Computed values

## amorphous HfO2 with 6.7 OH per nm², carrying the product of O-H* + MoOF4 → O-MoOF3* + HF, reaction MoOF3* + H2 → MoHF3(OH)*, A = 1.19 nm², P = 10 Pa
transition-state theory on optB88-vdW//r²SCAN+rVV10 results
remark: not checked against measurements; one patch of a glass that a learned potential made; the precursor's own reaction is doubtful; with estimated vibrations
log10 of the first-order rate constant for reaction of the adsorbed species, in s⁻¹, at 250 °C: -7.0

## bare ruthenium(0001), reaction NiCp2 → C10H9Ni* + H* (by C-H scission; NiCp2 = bis(cyclopentadienyl)nickel) at a full inhibitor layer of aniline (bound by aniline → C6H6N* + ½ H2; 1.9 per nm²), less one molecule per cell,, cell footprint 1.57 nm²
rev-vdW-DF2//r²SCAN+rVV10 results
remark: not checked against measurements; a higher saddle may lie on the way
ΔE_TS (vs. separated reactants): -2.89 eV
reaction barrier from the adsorbed state: 0.33 eV
change in transition-state energy due to the inhibitor (inhibited − uninhibited, most favorable site on each): 0.75 eV

## amorphous SiO2 surface bearing 4.1 OH groups per nm², Mo(CO)6 adsorbed on a full inhibitor layer of octylphosphonic acid (bound by OctPO3H2 + OH* → PC8H18O3* + H2O; 4.1 per nm²), less one molecule per cell,, cell footprint 1.45 nm²
rev-vdW-DF2//r²SCAN+rVV10 results
remark: not checked against measurements; one patch of a glass that a learned potential made; the reference layer relaxed to a lower form; the slab has a lower form
molecular ΔE_ads (negative for binding): -0.43 eV

## bare copper(111), reaction HfCp(OMe)3 → Hf(C5H5)(OMe)2* + OMe* (HfCp(OMe)3 = (cyclopentadienyl)trimethoxohafnium) at a full inhibitor layer of aniline (bound by aniline → C6H6N* + ½ H2; 5.4 per nm²), less one molecule per cell,, cell footprint 1.48 nm²
r²SCAN+rVV10 results
remark: not checked against measurements; a structure isn't fully relaxed; from a constrained structure, not a true saddle
ΔE_TS (vs. separated reactants): 2.20 eV
reaction barrier from the adsorbed state: 2.83 eV
change in transition-state energy due to the inhibitor (inhibited − uninhibited, most favorable site on each): 2.95 eV

## hydroxylated monoclinic ZrO2(-111) with 4.5 bridging OH nm⁻², reaction Zr(NMe2)4 → Zr(NMe2)3* + NMe2* (Zr(NMe2)4 = tetrakis(dimethylamido)zirconium) at a full inhibitor layer of aniline (bound by aniline + OH* → C6H6N* + H2O; 2.3 per nm²), less one molecule per cell,, A = 1.33 nm², P = 10 Pa
transition-state theory on optB88-vdW//r²SCAN+rVV10 results
remark: not checked against measurements; with estimated vibrations
log10 of the first-order rate constant for reaction of the adsorbed species, in s⁻¹, at 250 °C: 8.7

## bare tungsten(110), tetrakis(dimethylamido)hafnium adsorbed on a full inhibitor layer of benzoic acid (bound by PhCOOH → C7H5O2* + ½ H2; 2.0 per nm²), less one molecule per cell,, cell footprint 1.48 nm²
transition-state theory on optB88-vdW//r²SCAN+rVV10 results
remark: not checked against measurements; with estimated vibrations
molecular desorption activation energy from the local Arrhenius slope at 250 °C: 1.76 eV
base-10 logarithm of the rate constant for desorption of the intact molecule in s⁻¹ at 150 °C: 2.7
base-10 logarithm of the rate constant for desorption of the intact molecule in s⁻¹ at 250 °C: 6.7
base-10 logarithm of the rate constant for desorption of the intact molecule in s⁻¹ at 350 °C: 9.4

## model ruthenium native oxide, disordered RuO2 on Ru(0001), OH density 3.8 per nm², reaction HfCp2Cl2 → Hf(C5H5)Cl2* + C5H5* (with further changes of bonds; HfCp2Cl2 = dichlorobis(cyclopentadienyl)hafnium), cell footprint 1.57 nm²
r²SCAN+rVV10 results
remark: this method missed its lab check on barriers; a lower path may exist; one patch of a glass that a learned potential made; other bonds change too
ΔE_TS (vs. separated reactants): -0.51 eV

## bare Pt(111), reaction [C2H3O2]* + Ru(tmm)(CO)3 → [C2H3O2]Ru(tmm)(CO)2* + CO (Ru(tmm)(CO)3 = tricarbonyl(trimethylenemethane)ruthenium) at a full inhibitor layer of acetic acid (bound by AcOH → C2H3O2* + ½ H2; 7.2 per nm²), less one molecule per cell,, 1.67 nm² cell
r²SCAN+rVV10 results
remark: not checked against measurements; an unconfirmed saddle
ΔE_TS (vs. separated reactants): 1.63 eV

## hydroxylated hexagonal La2O3(0001) (10.0 OH/nm²), tricarbonyl(trimethylenemethane)ruthenium adsorbed on a full inhibitor layer of aniline (bound by aniline + OH* → C6H6N* + H2O; 3.3 per nm²), less one molecule per cell,, cell footprint 1.20 nm²
ωB97M-V//r²SCAN+rVV10 results
remark: not checked against measurements; the slab has a lower form; the surface has many forms, and lower ones may exist
molecular ΔE_ads (negative for binding): -0.92 eV

## clean (100) surface of TiN, bis(acetylacetonato)dioxomolybdenum adsorbed on a full inhibitor layer of aniline (bound by aniline → C6H6N* + ½ H2; 4.5 per nm²), less one molecule per cell,, A = 1.78 nm², P = 10 Pa
transition-state theory on optB88-vdW//r²SCAN+rVV10 results
remark: not checked against measurements; it binds more strongly between the inhibitors; its electronic state is in doubt; rates may be too high at low temperature; with estimated vibrations
base-10 logarithm of the equilibrium fractional coverage of the intact adsorbate at 250 °C, without reactions: -4.7

## Si(100)-(2×1) surface with one OH and one H per dimer and all OH groups aligned on one side of the row, tricarbonyl(2,3-dimethylbutadiene)ruthenium adsorbed, cell footprint 1.18 nm²
r²SCAN+rVV10 results
Δμ per cell on adsorption (positive for positive end outward): 0.02 e Å
ΔZPE for adsorption: 0.03 eV
molar entropy of adsorption (harmonic) at 250 °C and 1 bar: -195 J/(mol K)

## amorphous Si3N4 with 4.3 NH2 and 4.3 NH per nm², carrying the product of N-H* + Ru(acac)2(CO)2 → N-Ru(acac)(CO)2* + Hacac, H2 adsorbed, cell footprint 2.33 nm²
transition-state theory on ωB97M-V//r²SCAN+rVV10 results
remark: not checked against measurements; one patch of a glass that a learned potential made; the precursor's own reaction is doubtful; the slab has a lower form
molecular desorption activation energy from the local Arrhenius slope at 250 °C: 0.52 eV
base-10 logarithm of the rate constant for desorption of the intact molecule in s⁻¹ at 150 °C: 9.2
base-10 logarithm of the rate constant for desorption of the intact molecule in s⁻¹ at 250 °C: 10.4
base-10 logarithm of the rate constant for desorption of the intact molecule in s⁻¹ at 350 °C: 11.2
base-10 logarithm of the rate constant for desorption of the intact molecule in s⁻¹ at 450 °C: 11.7

## product state of O-H* + MoCp2H2 → O-MoH(C5H5)2* + H2 on a-TiO2 at 4.1 OH nm⁻², H2 adsorbed, cell footprint 1.46 nm²
transition-state theory on HSE06-D3(BJ)//r²SCAN+rVV10 results
remark: not checked against measurements; one patch of a glass that a learned potential made
molecular desorption activation energy from the local Arrhenius slope at 250 °C: 0.02 eV
base-10 logarithm of the rate constant for desorption of the intact molecule in s⁻¹ at 150 °C: 12.1
base-10 logarithm of the rate constant for desorption of the intact molecule in s⁻¹ at 250 °C: 12.2
base-10 logarithm of the rate constant for desorption of the intact molecule in s⁻¹ at 350 °C: 12.2
base-10 logarithm of the rate constant for desorption of the intact molecule in s⁻¹ at 450 °C: 12.2

## bare cubic TaN(100), distorted, reaction aniline → NHPh* + H* (by N-H scission, on the surface's metal atoms), cell footprint 1.54 nm²
r²SCAN+rVV10 results
remark: a structure isn't fully relaxed; the ideal slab's distortion is peculiar to this cell
d_TS(N–H) of the bond cleaved in the reaction: 1.44 Å
lower limit on the imaginary-mode wavenumber at the TS: 1554 cm^-1

## H-passivated Ge(100)-2×1 with each dimer atom bonded to one H, reaction Ge-H* + Si2H6 → Ge-SiH2(SiH3)* + H2, cell footprint 1.28 nm²
r²SCAN+rVV10 results
remark: this method missed its lab check on barriers; other bonds change too
reaction barrier from the adsorbed state: 1.83 eV
ΔE_TS (vs. separated reactants): 1.46 eV

## amorphous Al2O3 with 7.2 OH per nm², carrying the product of O-H* + MoOF4 → O-MoOF3* + HF, H2 adsorbed, A = 1.11 nm², P = 10 Pa
transition-state theory on HSE06-D3(BJ)//r²SCAN+rVV10 results
remark: not checked against measurements; one patch of a glass that a learned potential made; the slab has a lower form
base-10 logarithm of the equilibrium fractional coverage of the intact adsorbate at 250 °C, without reactions: -7.8

## amorphous MoO3 with 4.1 OH/nm² (model of the native oxide on Mo), bis(ethylcyclopentadienyl)ruthenium adsorbed on a full inhibitor layer of butanethiol (bound by BuSH + OH* → C4H9S* + H2O; 4.1 per nm²), cell footprint 1.46 nm²
transition-state theory on rev-vdW-DF2//r²SCAN+rVV10 results
remark: not checked against measurements; one patch of a glass that a learned potential made; with estimated vibrations
molecular desorption activation energy from the local Arrhenius slope at 250 °C: 0.72 eV
base-10 logarithm of the rate constant for desorption of the intact molecule in s⁻¹ at 150 °C: 9.7
base-10 logarithm of the rate constant for desorption of the intact molecule in s⁻¹ at 250 °C: 11.3
base-10 logarithm of the rate constant for desorption of the intact molecule in s⁻¹ at 350 °C: 12.4

## H-passivated 4H-SiC(0001) with one H atom per top-layer Si, bis(ethylbenzene)molybdenum adsorbed, A = 0.98 nm², P = 10 Pa
transition-state theory on optB88-vdW//r²SCAN+rVV10 results
remark: not checked against measurements; a structure isn't fully relaxed; crowded by its periodic images; on the hexagonally stacked one of this polytype's two terraces
base-10 logarithm of the equilibrium fractional coverage of the intact adsorbate at 250 °C, without reactions: -4.7

## bare molybdenum(110), Mo(CO)6 adsorbed on a full inhibitor layer of diethyl sulfide (bound by Et2S → C2H5S* + C2H5*; 2.6 per nm²), less one molecule per cell,, A = 1.54 nm², P = 10 Pa
transition-state theory on optB88-vdW//r²SCAN+rVV10 results
remark: not checked against measurements; the adsorbed molecule has taken so much charge that it has all but reacted; the inhibitors move aside, over an unknown barrier; the reference layer relaxed to a lower form; with estimated vibrations
base-10 logarithm of the equilibrium fractional coverage of the intact adsorbate at 250 °C, without reactions: 0.0

## amorphous WO3 with 4.1 OH per nm² (a model of tungsten's native oxide), reaction O-H* + MoCl5 → O-MoCl4* + HCl at a full inhibitor layer of 3-hexyne (bound by hexyne + H* → C6H11*; 2.7 per nm²), less one molecule per cell,, 1.46 nm² cell, gas at 10 Pa
transition-state theory on rev-vdW-DF2//r²SCAN+rVV10 results
remark: not checked against measurements; from a constrained structure, not a true saddle; one patch of a glass that a learned potential made; the products lie above the transition state; with estimated vibrations
log10 of the net rate per site in s⁻¹ at 250 °C, for this reaction in the absence of competing ones: -3.1
log10 of the net rate per site in s⁻¹ at 400 °C, for this reaction in the absence of competing ones: -2.4
log10 of the net rate per site in s⁻¹ at 550 °C, for this reaction in the absence of competing ones: -2.0

## bare Co(0001), reaction [C4H9O3P]H* + Hf(NMe2)4 → [C4H9O3P]Hf(NMe2)3* + HNMe2 (Hf(NMe2)4 = tetrakis(dimethylamido)hafnium) at a full inhibitor layer of butylphosphonic acid (bound by BuPO3H2 → PC4H10O3* + ½ H2; 5.4 per nm²), less one molecule per cell,, 1.47 nm² cell, gas at 10 Pa
transition-state theory on optB88-vdW//r²SCAN+rVV10 results
remark: not checked against measurements; an unconfirmed saddle; with estimated vibrations
log10 of the net rate per site in s⁻¹ at 150 °C, for this reaction in the absence of competing ones: -17.2
log10 of the net rate per site in s⁻¹ at 250 °C, for this reaction in the absence of competing ones: -14.9
log10 of the net rate per site in s⁻¹ at 350 °C, for this reaction in the absence of competing ones: -13.3